Within r²SCAN, La5AgZn4 (P4/mmm) is found to have an electric field gradient (EFG) Vzz at silver nuclei of -0.60 ×10²¹ V/m² and a η of the EFG at Ag of 0.00.
Within r²SCAN, Au5AlSn2 (C2/m) is found to have an electric field gradient (EFG) Vzz at aluminum nuclei of 5.53 ×10²¹ V/m², a η of the EFG at Al of 0.11, an Al quadrupolar coupling magnitude of 19.6 MHz, a highest Al NQR frequency of 5.87 MHz, an electric field gradient (EFG) Vzz at tin nuclei of -7.88 ×10²¹ V/m² and a η of the EFG at Sn of 0.81.
Within r²SCAN, thallium mononitrate-III (Pnma) is found to have an electric field gradient (EFG) Vzz at thallium nuclei of 2.38 ×10²¹ V/m² and a η of the EFG at Tl of 0.74.
PdGa₆Al (C2/m) was studied in r²SCAN, where its electric field gradient (EFG) Vzz at palladium nuclei equals -1.66 ×10²¹ V/m², its η of the EFG at Pd equals 0.64, its Pd quadrupolar coupling magnitude equals 26.5 MHz, its highest Pd NQR frequency equals 7.44 MHz, its electric field gradient (EFG) Vzz at aluminum nuclei equals -1.41 ×10²¹ V/m² and its η of the EFG at Al equals 0.42.
LaMgIn₂ (P4/mmm) was studied in r²SCAN, where its electric field gradient (EFG) Vzz at lanthanum nuclei equals -2.41 ×10²¹ V/m², its η of the EFG at La equals 0.00, its La quadrupolar coupling magnitude equals 12.0 MHz, its highest La NQR frequency equals 2.58 MHz, its electric field gradient (EFG) Vzz at magnesium nuclei equals 0.54 ×10²¹ V/m² and its η of the EFG at Mg equals 0.00.
Within r²SCAN, Ba₅RhPd (C2/c) is found to have an electric field gradient (EFG) Vzz at rhodium nuclei of -7.44 ×10²¹ V/m², a η of the EFG at Rh of 0.63, an electric field gradient (EFG) Vzz at palladium nuclei of -9.12 ×10²¹ V/m², a η of the EFG at Pd of 0.40, a Pd quadrupolar coupling magnitude of 146 MHz and a highest Pd NQR frequency of 42.4 MHz.
Ac₂SeF₄ (R3̄m) was studied in r²SCAN, where its electric field gradient (EFG) Vzz at actinium nuclei equals 15.9 ×10²¹ V/m², its η of the EFG at Ac equals 0.00, its electric field gradient (EFG) Vzz at selenium nuclei equals -1.62 ×10²¹ V/m² and its η of the EFG at Se equals 0.00.
Within r²SCAN, BaPb₃O₄ (P6̄2c) is found to have an electric field gradient (EFG) Vzz at barium nuclei of -5.19 ×10²¹ V/m², a η of the EFG at Ba of 0.00, a Ba quadrupolar coupling magnitude of 29.6 MHz, a highest Ba NQR frequency of 14.8 MHz, an electric field gradient (EFG) Vzz at lead nuclei of -45.4 ×10²¹ V/m² and a η of the EFG at Pb of 0.43.